Computed values

Formula, Space group, Method, Result
TlSr2SbO6, P2_1/c, r²SCAN+SOC, SOC-corrected r2SCAN band gap 1.64 eV
RbK3Ag2Bi2, Pm, r²SCAN+rVV10 shifted to the HSE06 gap, refractive index at 589 nm at 37° to the c axis 3.40; refractive index for 589 nm light polarised parallel to the b-axis 4.47; refractive index at 589 nm in a direction 51° from the a axis 4.94
Cs2MgMnF6, R3m, r²SCAN+U shifted to the HSE06 gap, long-wavelength index of refraction 1.52; ε_inf 2.32; refractive index at 589 nm 1.53; optical birefringence (λ → ∞) 0.002; Δn at 589 nm 0.002; Abbe number 83
Na2BeH4, Pnma, r2SCAN, convex hull distance ΔE_hull 0.0 meV atom⁻¹; cohesive energy per atom 2.49 eV atom⁻¹; calculated density 1.35 g/cm³